First-principles data

GGA-PBE run on Al₂Sc₂YN₅ (space group C2/m, no. 12) (remark: doubtful) finished: electron band mass = 0.33 m_e
GGA-PBE run on GaInSc₄Y₂N₈ (space group Pm, no. 6) (remark: doubtful) finished: electron band mass = 0.35 m_e
rev-vdW-DF2 run on MgSnO₂ (space group Aem2, no. 39), free-standing 2D crystal, 3 layers finished: electron band mass = 0.53 m_e
optB88-vdW run on Ta₂InLuO₈ (space group P2, no. 3) finished: electron band mass = 1.91 m_e
PBE+D3(BJ) run on Mg₃Hg₃Se₄S₂ (space group Cm, no. 8) finished: electron band mass = 0.07 m_e
r²SCAN run on V₂BiLuO₈ (space group I4̄, no. 82) (remark: doubtful) finished: electron band mass = 2.55 m_e
r²SCAN run on ScAlN2 (space group Cm) finished: electron band mass = 0.38 m_e
DFT-LDA run on beta-ZrNCl, free-standing 2D crystal, 1 layer finished: electron band mass = 0.58 m_e
PBE+D3(BJ) run on Sn₂Ba₂Na₃KO₈ (space group P1, no. 1) finished: electron band mass = 0.34 m_e
DFT-LDA run on CsAsF₆ (space group R3̄, no. 148) finished: electron band mass = 0.86 m_e
GGA-PBE run on Pb₅SnO₈ (space group P4₂2₁2, no. 94) finished: electron band mass = 0.34 m_e
PBE+D3(BJ) run on MoWSe₃Te (space group C2/m, no. 12) finished: electron band mass = 0.50 m_e
rev-vdW-DF2 run on CdPSe₃ (space group R3̄, no. 148), free-standing 2D crystal, 1 layer finished: electron band mass = 0.17 m_e
GGA-PBEsol run on Cd₄MgSSe₄ (space group Imm2, no. 44) finished: electron band mass = 0.09 m_e
r²SCAN run on MgZnRh4O8 (space group F-43m) finished: electron band mass = 0.60 m_e
PW91 run on HfSiC₂ (space group P3m1, no. 156) finished: electron band mass = 0.35 m_e
DFT-LDA run on InS (space group P6₃/mmc, no. 194), free-standing 2D crystal, 3 layers finished: electron band mass = 0.19 m_e
GLLB-SC run on 2H-WTe₂ (space group P6₃/mmc, no. 194), free-standing 2D crystal, 3 layers finished: electron band mass = 0.29 m_e
DFT-LDA run on Ga₄TeSeS₂ (space group Cm, no. 8), free-standing 2D crystal, 1 layer finished: electron band mass = 0.18 m_e
GGA-PBE run on Al₂ScGaIn₂N₆ (space group Cm, no. 8) finished: electron band mass = 0.21 m_e
PBE+D3(BJ) run on NaBiSSe (space group R3m) finished: electron band mass = 0.20 m_e
GGA-PBEsol run on SrBaH₃NO₆ (space group P6̄, no. 174) finished: electron band mass = 2.72 m_e
LAK run on Li₄PCl (space group R3̄m, no. 166) finished: electron band mass = 0.43 m_e
GFN1-xTB (tight binding) run on AgCu₃Br₄ (space group P4̄3m, no. 215) finished: electron band mass = 0.43 m_e
AM05+U run on MgZn3Cd2O6 (space group Cm) finished: electron band mass = 0.18 m_e
PBE+D3(BJ) run on Cd₃ZnSe₄ (space group I4̄2m, no. 121), free-standing 2D crystal, 5 layers finished: electron band mass = 0.14 m_e
r²SCAN run on SnTiHf₂S₈ (space group Cm, no. 8), free-standing 2D crystal, 2 layers finished: electron band mass = 0.38 m_e
optB88-vdW run on Sn₂ZrHfS₈ (space group Pm, no. 6), free-standing 2D crystal, 2 layers finished: electron band mass = 0.64 m_e
GGA-PBE run on Zr₂PbBaO₆ (space group P4/mmm, no. 123) (remark: doubtful) finished: electron band mass = 0.55 m_e
GGA-PBE run on ScSbSe₂Te (space group R3m, no. 160) finished: electron band mass = 0.49 m_e
TPSS run on Al₂ScYN₄ (space group Cmmm, no. 65) finished: electron band mass = 0.25 m_e
GFN1-xTB (tight binding) run on B₄P₃N (space group P4̄3m, no. 215) finished: electron band mass = 0.92 m_e